r²SCAN gives V substituted at the Ti position in non-crystalline TiN (averaged over the different sites) (remark: not checked against measurements; a learned potential made the glass; sites were chosen for an easy hop of the host's atom) an attractive interaction energy with a neighbouring Ti vacancy (negative if repulsive) of 0.01 eV, an E_m (hop into adjacent Ti vacancy) of 1.24 eV and a ΔE_a vs Ti self-diffusion, vacancy hop (barrier difference − binding) of -0.12 eV.

RPBE on r2SCAN geometries gives Ir substituted at the Ti position in non-crystalline TiN (averaged over the different sites) (remark: not checked against measurements; a learned potential made the glass; some hops don't start from their lowest state; some hops differ from the host atom's; sites were chosen for an easy hop of the host's atom) an attractive interaction energy with a neighbouring Ti vacancy (negative if repulsive) of -0.38 eV and a ΔE_a vs Ti self-diffusion, vacancy hop (barrier difference − binding) of -0.30 eV.

RPBE on r2SCAN geometries gives Ta substituted at the Ti position in non-crystalline Ti42Si8N50 (averaged over the different sites) (remark: not checked against measurements; a learned potential made the glass; sites were chosen for an easy hop of the host's atom) an attractive interaction energy with a neighbouring Ti vacancy (negative if repulsive) of 0.10 eV and an E_m (hop into adjacent Ti vacancy) of 1.30 eV.

RPBE on r2SCAN geometries gives Al substituted at the Ti position in non-crystalline Ti38B25N37 (averaged over the different sites) (remark: not checked against measurements; a learned potential made the glass; sites were chosen for an easy hop of the host's atom) an attractive interaction energy with a neighbouring Ti vacancy (negative if repulsive) of 0.17 eV, an E_m (hop into adjacent Ti vacancy) of 0.76 eV and a ΔE_a vs Ti self-diffusion, vacancy hop (barrier difference − binding) of -0.76 eV.

r²SCAN gives Ru substituted at the Ti position in non-crystalline Ti42Si8N50 (averaged over the different sites) (remark: not checked against measurements; a learned potential made the glass; some hops don't start from their lowest state; some hops differ from the host atom's; sites were chosen for an easy hop of the host's atom) an attractive interaction energy with a neighbouring Ti vacancy (negative if repulsive) of 0.00 eV.

PBEsol on r2SCAN geometries predicts that Al substituted at the Ti position in non-crystalline Ru50Ti50 (averaged over the different sites) (remark: not checked against measurements; a learned potential made the glass; only 1 site gave a value; sites were chosen for an easy hop of the host's atom) has an attractive interaction energy with a neighbouring Ti vacancy (negative if repulsive) of 0.07 eV and an E_m (hop into adjacent Ti vacancy) of 1.09 eV.

RPBE on r2SCAN geometries gives Na substituted at the Ti position in non-crystalline TiSi (averaged over the different sites) (remark: not checked against measurements; a learned potential made the glass; sites were chosen for an easy hop of the host's atom) an attractive interaction energy with a neighbouring Ti vacancy (negative if repulsive) of 0.31 eV.

RPBE on r2SCAN geometries predicts that Mo substituted at the Ti position in non-crystalline TiSi (averaged over the different sites) (remark: not checked against measurements; a learned potential made the glass; sites were chosen for an easy hop of the host's atom) has an attractive interaction energy with a neighbouring Ti vacancy (negative if repulsive) of -0.07 eV, an E_m (hop into adjacent Ti vacancy) of 1.05 eV and a ΔE_a vs Ti self-diffusion, vacancy hop (barrier difference − binding) of 0.36 eV.

RPBE on r2SCAN geometries gives Be substituted at the Ti position in non-crystalline Ti42C17N41 (averaged over the different sites) (remark: not checked against measurements; a learned potential made the glass; some hops differ from the host atom's; sites were chosen for an easy hop of the host's atom) an attractive interaction energy with a neighbouring Ti vacancy (negative if repulsive) of 0.30 eV and a ΔE_a vs Ti self-diffusion, vacancy hop (barrier difference − binding) of -0.63 eV.

r²SCAN predicts that Au substituted at the Ti position in non-crystalline Ti42Si8N50 (averaged over the different sites) (remark: not checked against measurements; a learned potential made the glass; some hops differ from the host atom's; some hops don't start from their lowest state; sites were chosen for an easy hop of the host's atom) has an attractive interaction energy with a neighbouring Ti vacancy (negative if repulsive) of 0.16 eV.

r²SCAN gives Rh substituted at the Ti position in non-crystalline Ti38B25N37 (averaged over the different sites) (remark: not checked against measurements; a learned potential made the glass; some hops differ from the host atom's; sites were chosen for an easy hop of the host's atom) an attractive interaction energy with a neighbouring Ti vacancy (negative if repulsive) of -0.39 eV and a ΔE_a vs Ti self-diffusion, vacancy hop (barrier difference − binding) of 0.61 eV.

r²SCAN predicts that Ag substituted at the Ti position in non-crystalline Ti38B25N37 (averaged over the different sites) (remark: not checked against measurements; a learned potential made the glass; only 2 sites gave a value; sites were chosen for an easy hop of the host's atom) has an attractive interaction energy with a neighbouring Ti vacancy (negative if repulsive) of 0.40 eV.

r²SCAN gives Cu substituted at the Ti position in non-crystalline Ti42C17N41 (averaged over the different sites) (remark: not checked against measurements; a learned potential made the glass; some hops differ from the host atom's; sites were chosen for an easy hop of the host's atom) an attractive interaction energy with a neighbouring Ti vacancy (negative if repulsive) of 0.34 eV.

PBEsol on r2SCAN geometries gives Mo substituted at the Ti position in non-crystalline TiB2 (averaged over the different sites) (remark: not checked against measurements; a learned potential made the glass; some hops differ from the host atom's; sites were chosen for an easy hop of the host's atom) an attractive interaction energy with a neighbouring Ti vacancy (negative if repulsive) of 0.03 eV and a ΔE_a vs Ti self-diffusion, vacancy hop (barrier difference − binding) of 0.67 eV.

RPBE on r2SCAN geometries gives W substituted at the Ti position in non-crystalline Ti38B25N37 (averaged over the different sites) (remark: not checked against measurements; a learned potential made the glass; sites were chosen for an easy hop of the host's atom) an attractive interaction energy with a neighbouring Ti vacancy (negative if repulsive) of -0.11 eV.

RPBE on r2SCAN geometries gives Zr substituted at the Ti position in non-crystalline Ti42C17N41 (averaged over the different sites) (remark: not checked against measurements; a learned potential made the glass; some hops differ from the host atom's; sites were chosen for an easy hop of the host's atom) an attractive interaction energy with a neighbouring Ti vacancy (negative if repulsive) of 0.20 eV and a ΔE_a vs Ti self-diffusion, vacancy hop (barrier difference − binding) of -0.56 eV.

RPBE on r2SCAN geometries predicts that Rh substituted at the Ti position in non-crystalline TiSi (averaged over the different sites) (remark: not checked against measurements; a learned potential made the glass; some hops differ from the host atom's; some hops don't start from their lowest state; sites were chosen for an easy hop of the host's atom) has an attractive interaction energy with a neighbouring Ti vacancy (negative if repulsive) of -0.11 eV and a ΔE_a vs Ti self-diffusion, vacancy hop (barrier difference − binding) of -0.03 eV.

PBEsol on r2SCAN geometries gives Ag substituted at the Ti position in non-crystalline Ti35Al15N50 (averaged over the different sites) (remark: not checked against measurements; a learned potential made the glass; only 1 site gave a value; sites were chosen for an easy hop of the host's atom) an attractive interaction energy with a neighbouring Ti vacancy (negative if repulsive) of 0.48 eV and an E_m (hop into adjacent Ti vacancy) of 0.84 eV.

PBEsol on r2SCAN geometries gives Mg substituted at the Ti position in non-crystalline TiSi (averaged over the different sites) (remark: not checked against measurements; a learned potential made the glass; some hops differ from the host atom's; sites were chosen for an easy hop of the host's atom) an attractive interaction energy with a neighbouring Ti vacancy (negative if repulsive) of 0.25 eV and a ΔE_a vs Ti self-diffusion, vacancy hop (barrier difference − binding) of -0.73 eV.

PBEsol on r2SCAN geometries gives Si substituted at the Ti position in non-crystalline Ti38B25N37 (averaged over the different sites) (remark: not checked against measurements; a learned potential made the glass; some hops don't start from their lowest state; sites were chosen for an easy hop of the host's atom) an attractive interaction energy with a neighbouring Ti vacancy (negative if repulsive) of 0.29 eV, an E_m (hop into adjacent Ti vacancy) of 0.98 eV and a ΔE_a vs Ti self-diffusion, vacancy hop (barrier difference − binding) of -0.56 eV.

PBEsol on r2SCAN geometries gives Ir substituted at the Ti position in non-crystalline Ti38B25N37 (averaged over the different sites) (remark: not checked against measurements; a learned potential made the glass; some hops differ from the host atom's; sites were chosen for an easy hop of the host's atom) an attractive interaction energy with a neighbouring Ti vacancy (negative if repulsive) of -0.23 eV and a ΔE_a vs Ti self-diffusion, vacancy hop (barrier difference − binding) of 0.80 eV.

PBEsol on r2SCAN geometries predicts that P substituted at the Ti position in non-crystalline TiN (averaged over the different sites) (remark: not checked against measurements; a learned potential made the glass; some hops differ from the host atom's; only 2 sites gave a value; sites were chosen for an easy hop of the host's atom) has an attractive interaction energy with a neighbouring Ti vacancy (negative if repulsive) of 0.56 eV and a ΔE_a vs Ti self-diffusion, vacancy hop (barrier difference − binding) of -0.45 eV.

r²SCAN gives Si substituted at the Ti position in non-crystalline Ti42C17N41 (averaged over the different sites) (remark: not checked against measurements; a learned potential made the glass; some hops differ from the host atom's; sites were chosen for an easy hop of the host's atom) an attractive interaction energy with a neighbouring Ti vacancy (negative if repulsive) of 0.11 eV.

PBEsol on r2SCAN geometries predicts that W substituted at the Ti position in non-crystalline TiSi (averaged over the different sites) (remark: not checked against measurements; a learned potential made the glass; some hops differ from the host atom's; sites were chosen for an easy hop of the host's atom) has an attractive interaction energy with a neighbouring Ti vacancy (negative if repulsive) of -0.02 eV and a ΔE_a vs Ti self-diffusion, vacancy hop (barrier difference − binding) of 0.44 eV.

r²SCAN predicts that Al substituted at the Ti position in non-crystalline Ti35Al15N50 (averaged over the different sites) (remark: not checked against measurements; a learned potential made the glass; sites were chosen for an easy hop of the host's atom) has an attractive interaction energy with a neighbouring Ti vacancy (negative if repulsive) of 0.09 eV.

RPBE on r2SCAN geometries gives Cu substituted at the Ti position in non-crystalline Ru50Ti50 (averaged over the different sites) (remark: not checked against measurements; a learned potential made the glass; only 1 site gave a value; sites were chosen for an easy hop of the host's atom) an attractive interaction energy with a neighbouring Ti vacancy (negative if repulsive) of 0.06 eV and an E_m (hop into adjacent Ti vacancy) of 0.82 eV.

PBEsol on r2SCAN geometries predicts that Mo substituted at the Ti position in non-crystalline Ti42C17N41 (averaged over the different sites) (remark: not checked against measurements; a learned potential made the glass; sites were chosen for an easy hop of the host's atom) has an attractive interaction energy with a neighbouring Ti vacancy (negative if repulsive) of 0.05 eV, an E_m (hop into adjacent Ti vacancy) of 2.01 eV and a ΔE_a vs Ti self-diffusion, vacancy hop (barrier difference − binding) of 0.59 eV.

PBEsol on r2SCAN geometries predicts that Zn substituted at the Ti position in non-crystalline TiN (averaged over the different sites) (remark: not checked against measurements; a learned potential made the glass; some hops differ from the host atom's; sites were chosen for an easy hop of the host's atom) has an attractive interaction energy with a neighbouring Ti vacancy (negative if repulsive) of 0.07 eV.